| Formula | Space group | Theory | Calculated band gap [eV] |
|---|---|---|---|
| Cs2H6Si | Fm-3m | HSE06 hybrid DFT | 3.4 |